Calculated properties

r²SCAN run on orthorhombic AgBaIn2Sn (Imm2) finished: real permittivity ε′ at 633 nm = 5.2, optical dielectric constant (imaginary part, 633 nm) = 25
r²SCAN run on orthorhombic BCoSc (Pnma) finished: real permittivity ε′ at 633 nm = 0.43, optical dielectric constant (imaginary part, 633 nm) = 23
r²SCAN run on Ir3Ge4 (C2/m) finished: real permittivity ε′ at 633 nm = 10, optical dielectric constant (imaginary part, 633 nm) = 14
r²SCAN run on triclinic Au2Cu5Ga2 (P-1) finished: real permittivity ε′ at 633 nm = -14, optical dielectric constant (imaginary part, 633 nm) = 19
r²SCAN run on cubic Ga16Rh7Zr6 (Fm-3m) finished: real permittivity ε′ at 633 nm = 5.2, optical dielectric constant (imaginary part, 633 nm) = 25
r²SCAN run on hexagonal InNiTb (P-62m) finished: real permittivity ε′ at 633 nm = 2.4, optical dielectric constant (imaginary part, 633 nm) = 20
r²SCAN run on orthorhombic Au2MgPd5 (Pbam) finished: real permittivity ε′ at 633 nm = -8.1, optical dielectric constant (imaginary part, 633 nm) = 18
r²SCAN run on cubic FeMnNbSn (F-43m) finished: real permittivity ε′ at 633 nm = 1.8, optical dielectric constant (imaginary part, 633 nm) = 19
r²SCAN+rVV10 run on monoclinic ordered Sr0.5Ca0.5LaTe2 (P2/m) finished: real permittivity ε′ at 633 nm = 3.1, optical dielectric constant (imaginary part, 633 nm) = 2.1
r²SCAN run on rhombohedral C2Ti2Zr (R-3m) finished: real permittivity ε′ at 633 nm = 5.2, optical dielectric constant (imaginary part, 633 nm) = 15
r²SCAN run on tetragonal AgCaRhY (P4mm) finished: real permittivity ε′ at 633 nm = -7.4, optical dielectric constant (imaginary part, 633 nm) = 11
r²SCAN run on tetragonal CoRu3Zr4 (P4/mmm) finished: real permittivity ε′ at 633 nm = 5.9, optical dielectric constant (imaginary part, 633 nm) = 22
r²SCAN run on tetragonal CrPd2Rh5 (I4/mmm) finished: real permittivity ε′ at 633 nm = -26, optical dielectric constant (imaginary part, 633 nm) = 35
r²SCAN+rVV10 run on orthorhombic BaCa3Ni (Pmn21) finished: real permittivity ε′ at 633 nm = -7.5, optical dielectric constant (imaginary part, 633 nm) = 10
r²SCAN run on orthorhombic Ni5Si3 (Cmmm) finished: real permittivity ε′ at 633 nm = 0.70, optical dielectric constant (imaginary part, 633 nm) = 18
r²SCAN run on tetragonal Au4InY2Zn3 (P-4m2) finished: real permittivity ε′ at 633 nm = -12, optical dielectric constant (imaginary part, 633 nm) = 7.6
r²SCAN run on tetragonal Cu2Ni5Zn (I4/mmm) finished: real permittivity ε′ at 633 nm = -12, optical dielectric constant (imaginary part, 633 nm) = 19
r²SCAN run on tetragonal AgAlCuZn (P4mm) finished: real permittivity ε′ at 633 nm = -8.1, optical dielectric constant (imaginary part, 633 nm) = 26
r²SCAN run on Cu6Zn (R-3) finished: real permittivity ε′ at 633 nm = -14, optical dielectric constant (imaginary part, 633 nm) = 5.1
r²SCAN run on NbPd12In3 (P4/mmm) finished: real permittivity ε′ at 633 nm = -10, optical dielectric constant (imaginary part, 633 nm) = 32
r²SCAN run on orthorhombic Ga3Sc4Sn (Pmm2) finished: real permittivity ε′ at 633 nm = 1.1, optical dielectric constant (imaginary part, 633 nm) = 14
r²SCAN run on tetragonal Fe3Hf2Ti (P4/mmm) finished: real permittivity ε′ at 633 nm = 12, optical dielectric constant (imaginary part, 633 nm) = 22
r²SCAN run on tetragonal Ag2GaLaSn (P4/nmm) finished: real permittivity ε′ at 633 nm = -1.6, optical dielectric constant (imaginary part, 633 nm) = 16
r²SCAN run on hexagonal CuZn5 (P-62m) finished: real permittivity ε′ at 633 nm = 2.2, optical dielectric constant (imaginary part, 633 nm) = 43
r²SCAN run on tetragonal Au4MnTi (P4/mmm) finished: real permittivity ε′ at 633 nm = 2.5, optical dielectric constant (imaginary part, 633 nm) = 16
r²SCAN run on hexagonal B2CaLaPt8 (P6/mmm) finished: real permittivity ε′ at 633 nm = -3.6, optical dielectric constant (imaginary part, 633 nm) = 25
r²SCAN run on tetragonal CrIrPt2 (P4/mmm) finished: real permittivity ε′ at 633 nm = -5.8, optical dielectric constant (imaginary part, 633 nm) = 28
r²SCAN run on B2 GaIr finished: real permittivity ε′ at 633 nm = 2.7, optical dielectric constant (imaginary part, 633 nm) = 17
r²SCAN run on HfTiMoAl (P4mm) finished: real permittivity ε′ at 633 nm = 12, optical dielectric constant (imaginary part, 633 nm) = 24
r²SCAN run on Sc3AgAl3Sn2 (P-62m) finished: real permittivity ε′ at 633 nm = 1.6, optical dielectric constant (imaginary part, 633 nm) = 25
r²SCAN run on cubic Ba2O6ScSn (Fm-3m) finished: real permittivity ε′ at 633 nm = 2.1, optical dielectric constant (imaginary part, 633 nm) = 0.17
r²SCAN run on monoclinic ordered W0.5Mo0.5Si2 (C2/m) finished: real permittivity ε′ at 633 nm = 23, optical dielectric constant (imaginary part, 633 nm) = 7.2